First-principles data

A vacancy on the Ti sublattice in Sr₂ZnTiS₅ (Cmc2₁) (optimal growth conditions for forming the defect) was studied in r²SCAN with HSE06 band edges (remark: further charges may be stable; By its imaginary polar vibration the perfect crystal would distort at 0 K, and these numbers are for the undistorted form), where its formation energy (EF = Eg/2) equals 1.22 eV.
Substitutional I on the Se site in AgBiP₂Se₆ (R3̄) (at (0.0, 0.37, 0.63), Wyckoff 18f, defect E_form minimized over allowed chemical potentials) was studied in r²SCAN+rVV10 with HSE06 band edges (remark: further charges may be stable), where its formation energy (EF = Eg/2) equals 1.81 eV.
Substitutional Mg on the Li site in Li₃HoSb₂ (P3̄m1) (2d position, fractional coordinates 1/3, 2/3, 0.15, growth conditions that best promote this defect) was studied in r²SCAN with HSE06 band edges, where its formation energy (EF = Eg/2) equals 0.40 eV.
Within r²SCAN with HSE06 band edges, Ag on Au's site in AgAuIn2O4 (P-6m2) (in equilibrium with the phases into which the crystal would decompose) (remark: Its formation energy is below zero at every Fermi level, so either the crystal takes up this defect in bulk, or a competing phase that would limit it isn't listed) is found to have a formation energy (EF = Eg/2) of -0.31 eV.
Substitutional La on the Ca site in cotunnite-type CaF₂ (optimal growth conditions for forming the defect) was studied in r²SCAN with HSE06 band edges (remark: further charges may be stable), where its formation energy (EF = Eg/2) equals -2.06 eV.
Interstitial H in Rb₂(OH)Br (P2₁/m) (optimal growth conditions for forming the defect) was studied in r²SCAN+rVV10 with HSE06 band edges, where its formation energy (EF = Eg/2) equals 0.72 eV.
An interstitial H atom in MgCd₂Te₃ (Cc) (optimal growth conditions for forming the defect) was studied in r²SCAN+rVV10 with HSE06 band edges, where its formation energy (EF = Eg/2) equals 2.10 eV.
Substitutional O on the Te site in GaGeTe (R3̄m) (optimal growth conditions for forming the defect) was studied in r²SCAN+rVV10 with HSE06 band edges, where its formation energy (EF = Eg/2) equals 1.27 eV.
Within r²SCAN with HSE06 band edges, Er on Tb's site in Tb3ONSe2 (C2/m) (site 4i at 0.39 0 0.06, in the growth that favours it most) is found to have a formation energy (EF = Eg/2) of 0.12 eV.
Within r²SCAN with HSE06 band edges, substitutional Be on the Al site in T2-MgAl₂C₂ (optimal growth conditions for forming the defect) is found to have a formation energy (EF = Eg/2) of 0.49 eV.
Interstitial H in Li2O2 (P-62m) (in equilibrium with the phases into which the crystal would decompose) was studied in r²SCAN with HSE06 band edges (remark: further charges may be stable), where its formation energy (EF = Eg/2) equals 0.45 eV.
Within r²SCAN with HSE06 band edges, substitutional Zr on the La site in La₄Al₂O₉ (P2₁/c) (crystallographic site 4e at (0.47, 0.58, 0.19), synthesis conditions most favoring the defect) is found to have a formation energy (EF = Eg/2) of -0.21 eV.
Substitutional Cl on the O site in In(SeO₃)(OH) (P1̄) (2i site at (0.35, 0.88, 0.31), under the growth conditions most favorable for the defect) was studied in r²SCAN with HSE06 band edges, where its formation energy (EF = Eg/2) equals 1.66 eV.
Within r²SCAN+rVV10 with HSE06 band edges, substitutional Tm on the Cd site in Mg₂CdSe₃ (Cc) (optimal growth conditions for forming the defect) is found to have a formation energy (EF = Eg/2) of 0.66 eV.
C on O's site in Li2O (Pnma) (in the growth that favours it most) was studied in r²SCAN with HSE06 band edges (remark: further charges may be stable), where its formation energy (EF = Eg/2) equals 3.65 eV.
An interstitial H atom in CsPbAsO₄ (P2₁/m) (optimal growth conditions for forming the defect) was studied in r²SCAN with HSE06 band edges (remark: further charges may be stable), where its formation energy (EF = Eg/2) equals 0.85 eV.